{"compound": "La2Zn2Ga", "space_group": "C2/m", "method": "r2SCAN", "formation energy [eV per atom]": -0.48}
{"compound": "Ga₃PuB₄O₁₂", "space_group": "C2, monoclinic", "method": "r2SCAN", "formation energy [eV per atom]": -2.54}
{"compound": "C4H11NO6P2", "space_group": "P-1", "method": "r2SCAN+rVV10", "formation energy [eV per atom]": -0.89}
{"compound": "CuRaSF", "space_group": "P4/nmm, tetragonal", "method": "r2SCAN", "formation energy [eV per atom]": -2.19}
{"compound": "Au₄Hf₃Si₂", "space_group": "P-62m, hexagonal", "method": "r2SCAN", "formation energy [eV per atom]": -0.57}
{"compound": "BiZrIrO6", "space_group": "P-31c", "method": "r2SCAN", "formation energy [eV per atom]": -1.83}
{"compound": "Zn₁₃Na", "space_group": "Fm-3c, cubic", "method": "r2SCAN", "formation energy [eV per atom]": -0.09}
{"compound": "Cu₃Pr₃Sb₄", "space_group": "I-43d, cubic", "method": "r2SCAN", "formation energy [eV per atom]": -0.89}
{"compound": "AlRuLa₃", "space_group": "P-1, triclinic", "method": "r2SCAN", "formation energy [eV per atom]": -0.31}
{"compound": "Sc4CoPdCu2", "space_group": "R-3m", "method": "r2SCAN", "formation energy [eV per atom]": -0.43}
{"compound": "Mn₃Y₂Ge₅", "space_group": "Ibam, orthorhombic", "method": "r2SCAN", "formation energy [eV per atom]": -0.45}
{"compound": "GaPt₂Ba₂", "space_group": "C2/c, monoclinic", "method": "r2SCAN", "formation energy [eV per atom]": -0.84}
{"compound": "In₂Pd₉Sc", "space_group": "P4/mmm, tetragonal", "method": "r2SCAN", "formation energy [eV per atom]": -0.61}
{"compound": "La6Sn2AsSe3", "space_group": "C2/m", "method": "r2SCAN+rVV10", "formation energy [eV per atom]": -1.75}
{"compound": "BiInSc₆", "space_group": "P4/mmm, tetragonal", "method": "r2SCAN", "formation energy [eV per atom]": -0.39}
{"compound": "La₃GeTe₂", "space_group": "C2/c, monoclinic", "method": "r2SCAN+rVV10", "formation energy [eV per atom]": -1.65}
{"compound": "C17H11NO", "space_group": "Pc", "method": "r2SCAN+rVV10", "formation energy [eV per atom]": 0.02}
{"compound": "In₄TiHf₅", "space_group": "P4/mmm, tetragonal", "method": "r2SCAN", "formation energy [eV per atom]": -0.21}
{"compound": "UMg₂Na₃S₆", "space_group": "C2/m, monoclinic", "method": "r2SCAN", "formation energy [eV per atom]": -1.64}
{"compound": "UIn₂Br₄Cl₂", "space_group": "C2/m, monoclinic", "method": "r2SCAN+U", "formation energy [eV per atom]": -1.37}
{"compound": "Mo₃Nb₃B₄", "space_group": "Amm2, orthorhombic", "method": "r2SCAN", "formation energy [eV per atom]": -0.64}
{"compound": "Cu3BrF4", "space_group": "C2/c", "method": "r2SCAN", "formation energy [eV per atom]": -1.41}
{"compound": "LaSbOSe₂", "space_group": "P4/nmm, tetragonal", "method": "r2SCAN+rVV10", "formation energy [eV per atom]": -1.88}
{"compound": "Zn₉AgCo₂", "space_group": "P4/mmm, tetragonal", "method": "r2SCAN", "formation energy [eV per atom]": -0.01}
{"compound": "CaSbTe₂", "space_group": "P4/mmm, tetragonal", "method": "r2SCAN+rVV10", "formation energy [eV per atom]": -0.91}
{"compound": "PtPd₅Sc₄", "space_group": "C2/m, monoclinic", "method": "r2SCAN", "formation energy [eV per atom]": -0.96}
{"compound": "MgYB₄", "space_group": "Pbam, orthorhombic", "method": "r2SCAN", "formation energy [eV per atom]": -0.47}
{"compound": "Ta₂Cu₃K₃S₈", "space_group": "C2/c, monoclinic", "method": "r2SCAN+rVV10", "formation energy [eV per atom]": -1.12}
{"compound": "Au₄Cu₃", "space_group": "C2/m, monoclinic", "method": "r2SCAN", "formation energy [eV per atom]": 0.03}
{"compound": "ZnIr₂Mn", "space_group": "Fm-3m, cubic", "method": "r2SCAN", "formation energy [eV per atom]": -0.34}
{"compound": "Pd₃Zr₂", "space_group": "Cmcm, orthorhombic", "method": "r2SCAN", "formation energy [eV per atom]": -0.74}
{"compound": "PrPtSn", "space_group": "P-62m", "method": "r2SCAN", "formation energy [eV per atom]": -1.12}